First-principles data

## trigonal NbReS3Te (P3m1)
PBE+D3(BJ) results
crystallographic density D_x: 7.419 g/cc
mean nearest-neighbour distance: 2.480 angstrom
a-axis length: 3.279 angstrom
c-axis length: 12.09 angstrom
average of the 6 shortest interatomic distances from the Nb site: 2.460 angstrom

## monoclinic Na3F2Cl (C2/c)
DFT (PBEsol) results
crystallographic density D_x: 2.482 g/cc
mean nearest-neighbour distance: 2.334 angstrom
a-axis length: 6.059 angstrom
b lattice parameter: 10.91 angstrom
c-axis length: 6.085 angstrom
lattice parameter β (conventional cell): 108.7 °

## trigonal B4PAsSb2 (P3m1)
DFT (PBEsol) results
crystallographic density D_x: 5.357 g/cc
mean nearest-neighbour distance: 2.097 angstrom
a-axis length: 3.486 angstrom
c-axis length: 11.56 angstrom
average of the 4 shortest interatomic distances from the B site: 2.148 angstrom

## La2Ti2O7 pyrochlore
DFT (PBEsol) results
crystallographic density D_x: 5.766 g/cc
mean nearest-neighbour distance: 2.057 angstrom
a-axis length: 10.38 angstrom
average of the 6 shortest interatomic distances from the Ti site: 1.986 angstrom
experiment: La2Ti2O7 (P21): density 5.6 g/cm³